First-principles data

- a-In-Ga-O (cation ratio In:Ga = 1:5), Ga atom (bonded to 5 O; 3.09 Å from the defect) at an O vacancy with two H 4.0 and 5.8 Å away (charge +2; as one H on metal and a hydroxyl; the missing O was bonded to 3 Ga; the metals nearest to the vacant site are Ga at 2.1 Å, Ga at 2.2 Å, Ga at 2.6 Å, Ga at 2.8 Å and Ga at 3.0 Å): LAK on r2SCAN geometries (remark: such values missed their lab check; a learned potential made the glass; includes a lasting rearrangement of the glass) C_Q(⁷¹Ga) 10.3 MHz
- a-Ga-Zn-O (cation ratio Ga:Zn = 1:2), Ga atom (bonded to 5 O; 3.61 Å from the defect) at an O vacancy (charge +2; the missing O was bonded to 1 Ga and 2 Zn; nearest metals Zn at 2.3 Å, Zn at 2.6 Å, Ga at 2.9 Å, Zn at 3.1 Å and Zn at 3.1 Å): r2SCAN (remark: such values missed their lab check; a learned potential made the glass) C_Q(⁷¹Ga) 17.8 MHz, quadrupolar asymmetry parameter ηQ 0.43
- amorphous InGaZnO4 of low density (5.53 g/cm³), Ga atom (bonded to 4 O; 3.93 Å from the defect) at an O vacancy with one H 2.7 Å away (charge -1; as H on metal; the missing O was bonded to 2 In and 1 Zn; the metals nearest to the vacant site are Zn at 1.7 Å, In at 1.7 Å, In at 2.3 Å, Zn at 3.2 Å and In at 3.3 Å): LAK on r2SCAN geometries (remark: such values missed their lab check; a learned potential made the glass; metals trap two of the electrons, and in HSE06 such forms are almost never as stable as charge +1) C_Q(⁷¹Ga) 15.2 MHz
- a-In-Ga-O (cation ratio In:Ga = 1:1), Ga atom (bonded to 4 O at 1.80 to 1.85 Å), quenched, defect-free, sample ID 6: r2SCAN (remark: such values missed their lab check; a learned potential made the glass; the sign means little, as η is near 1) C_Q(⁷¹Ga) 10.2 MHz, quadrupolar asymmetry parameter ηQ 0.93
- a-In-Ga-O (cation ratio In:Ga = 1:2), Ga atom (bonded to 4 O at 1.84 to 1.87 Å), quenched, defect-free, sample ID 5: HSE06 on r2SCAN geometries (remark: such values missed their lab check; a learned potential made the glass) C_Q(⁷¹Ga) -19.0 MHz
- non-crystalline Ga2O3, Ga atom (bonded to 4 O; to 5 O without the defect; 3.56 Å from the defect) at interstitial H (charge -1; as a hydroxyl; nearest metals Ga at 2.4 Å, Ga at 2.4 Å, Ga at 2.9 Å, Ga at 3.3 Å and Ga at 3.4 Å): LAK on r2SCAN geometries (remark: such values missed their lab check; a learned potential made the glass; metals trap two of the electrons; includes a lasting rearrangement of the glass) C_Q(⁷¹Ga) 7.0 MHz
- non-crystalline In–Ga–Zn oxide with [In]:[Ga]:[Zn] = 3:2:1, Ga atom (bonded to 5 O; 3.91 Å from the defect) at an O vacancy holding two H (charge +2; as one H on metal and a hydroxyl; the missing O was bonded to 2 In and 2 Ga; nearest metals Ga at 1.7 Å, In at 2.3 Å, In at 2.4 Å, Ga at 2.6 Å and In at 3.5 Å): HSE06 on r2SCAN geometries (remark: such values missed their lab check; a learned potential made the glass) C_Q(⁷¹Ga) -11.4 MHz
- non-crystalline In–Ga–Zn oxide with [In]:[Ga]:[Zn] = 2:1:2, Ga atom (bonded to 4 O; 3.25 Å from the defect) at an O vacancy (charge +2; the missing O was bonded to 1 In, 1 Ga and 1 Zn; nearest metals Ga at 1.9 Å, Zn at 2.0 Å, In at 2.6 Å, Ga at 3.3 Å and Ga at 3.3 Å): r2SCAN (remark: such values missed their lab check; a learned potential made the glass; includes a lasting rearrangement of the glass) C_Q(⁷¹Ga) 17.2 MHz, quadrupolar asymmetry parameter ηQ 0.10
- amorphous Ga-Zn oxide (Ga:Zn = 1:1), Ga atom (bonded to 4 O at 1.79 to 1.89 Å), defect-free, quenched sample 3: r2SCAN (remark: such values missed their lab check; a learned potential made the glass) C_Q(⁷¹Ga) -12.0 MHz, quadrupolar asymmetry parameter ηQ 0.83
- amorphous In-Ga oxide (In:Ga = 2:1), Ga atom (bonded to 6 O; 3.80 Å from the defect) at an O vacancy (charge 0; the missing O was bonded to 4 In; nearest metals In at 1.6 Å, In at 2.2 Å, In at 2.2 Å, In at 2.6 Å and In at 3.6 Å): HSE06 on r2SCAN geometries (remark: such values missed their lab check; a learned potential made the glass) C_Q(⁷¹Ga) -16.2 MHz
- a-Ga-Zn-O (cation ratio Ga:Zn = 5:1), Ga atom (bonded to 4 O; 2.63 Å from the defect) at an O vacancy (charge +2; the missing O was bonded to 3 Ga; nearest metals Ga at 1.9 Å, Ga at 2.6 Å, Ga at 2.8 Å, Ga at 3.0 Å and Ga at 3.0 Å): HSE06 on r2SCAN geometries (remark: such values missed their lab check; a learned potential made the glass; includes a lasting rearrangement of the glass) C_Q(⁷¹Ga) 25.7 MHz
- amorphous Ga-Zn oxide (Ga:Zn = 2:1), Ga atom (bonded to 5 O; to 4 O without the defect; 3.92 Å from the defect) at an O vacancy with one H 2.5 Å away (charge -1; as H on metal; the missing O was bonded to 2 Ga and 2 Zn; the metals nearest to the vacant site are Zn at 1.6 Å, Ga at 2.1 Å, Ga at 2.2 Å, Zn at 2.4 Å and Ga at 3.6 Å): r2SCAN (remark: such values missed their lab check; a learned potential made the glass; metals trap two of the electrons) C_Q(⁷¹Ga) 13.0 MHz, quadrupolar asymmetry parameter ηQ 0.88
- non-crystalline In–Ga–Zn oxide with [In]:[Ga]:[Zn] = 2:3:1, Ga atom (bonded to 4 O; 3.89 Å from the defect) at an O vacancy with one H 2.6 Å away (charge -1; as H on metal; the missing O was bonded to 3 In; the metals nearest to the vacant site are In at 1.5 Å, In at 2.0 Å, In at 2.3 Å, Ga at 3.1 Å and Zn at 3.2 Å): LAK on r2SCAN geometries (remark: such values missed their lab check; a learned potential made the glass; metals trap two of the electrons, and in HSE06 such forms are almost never as stable as charge +1) C_Q(⁷¹Ga) 7.9 MHz
- amorphous In-Ga-Zn oxide (In:Ga:Zn = 1:4:1), Ga atom (bonded to 6 O at 1.84 to 2.12 Å), defect-free, quenched sample 8: r2SCAN (remark: such values missed their lab check; a learned potential made the glass) C_Q(⁷¹Ga) -26.1 MHz, quadrupolar asymmetry parameter ηQ 0.13
- a-Ga-Zn-O (cation ratio Ga:Zn = 1:5), Ga atom (bonded to 5 O at 1.89 to 2.11 Å), quenched, defect-free, sample ID 6: HSE06 on r2SCAN geometries (remark: such values missed their lab check; a learned potential made the glass; the sign means little, as η is near 1) C_Q(⁷¹Ga) -24.2 MHz
- amorphous In-Ga-Zn oxide (In:Ga:Zn = 3:1:2), Ga atom (bonded to 4 O; 4.00 Å from the defect) at interstitial H (charge -1; as H on metal; nearest metals Zn at 1.6 Å, Zn at 1.8 Å, Zn at 3.0 Å, Zn at 3.6 Å and Ga at 3.7 Å): LAK on r2SCAN geometries (remark: such values missed their lab check; a learned potential made the glass; usually not the lowest form at this charge; includes a lasting rearrangement of the glass) C_Q(⁷¹Ga) -14.7 MHz